First-principles data

Compound & Space group & System & Theory & Remark & Result \\
\hline
ordered Mg0.5Zn0.5O & P3m1 & - & LDA & - & lattice parameter a 3.232 angstrom; lattice constant c 5.070 angstrom; ρ 4.407 g/cc; ⟨d_NN⟩ 1.951 angstrom \\
TlAlAs2 & P4/mmm & at 3 GPa & r²SCAN & - & average volume per atom 21.1 Å3/atom \\
HfTe2 & P-3m1 & - & r²SCAN+rVV10 & without LO-TO splitting & highest phonon wavenumber at q = 0 (without LO–TO splitting) 181 1/cm \\
Zn7S4Se3 & R3m & +2.4% biaxial strain in the (0001) plane, other dimensions held & MACE-MPA-0 (machine-learned potential) & - & strain-induced change in total energy 11.11 meV/atom; half-trace of the in-plane stress tensor (compression negative) 3.221 GPa \\
ordered Mo0.5W0.5Te2 & P-6m2 & - & rev-vdW-DF2 & - & average volume per atom 25.4 Å3/atom \\
ReO3-type WO3 & - & +1.6% biaxial strain in the (001) plane & PET-OMat-S (machine-learned potential) & - & lowest zone-center optical phonon frequency (negative if imaginary) -99.55 1/cm \\
ordered Hf0.4Zr0.6O2 & R-3m & at 4 GPa & PBEsol & - & relative volume variation -1.469 % \\
HfPtS4 & P2/m & - & HSE06@PBE & - & computed E_g (direct) 1.777 eV \\
hexagonal CsMgCl3 & - & -1.5% biaxial strain in the (0001) plane & PET-OMAD-S (machine-learned potential) & - & lowest zone-center optical phonon frequency (negative if imaginary) 32.51 1/cm \\
Mg5ZnO6 & C2/m & - & PBE & - & electron band mass 0.32 m0 \\
ordered Sc0.5Al0.5N & C2/m & - & HSEsol & - & computed bandgap 1.82 eV \\
Ba2TiSnO6 & Pmm2 & - & r²SCAN & - & heat of formation -2.98 eV atom⁻¹ \\
Li7Mn4CoO12 & C2 & +1% biaxial strain in the (001) plane & PBEsol & not the ground state & maximum atom-resolved spin moment 3.485 Bohr magnetons; strain-induced change in total energy 1.423 meV/atom; half-trace of the in-plane stress tensor (compression negative) 3.114 GPa \\
HfS2 & - & sheet, +1.5% biaxial strain in its plane & PBE & without LO-TO splitting & highest phonon wavenumber at q = 0 (without LO–TO splitting) 308 1/cm \\
Sn3SiGe2O12 & P2 & - & PBEsol & doubtful: it includes the strain energy of another functional's geometry & heat of formation -1.66 eV atom⁻¹ \\
ordered Ge0.5Sn0.5S & Pma2 & - & vdW-DF-cx & doubtful: it includes the strain energy of another functional's geometry & heat of formation -0.50 eV atom⁻¹ \\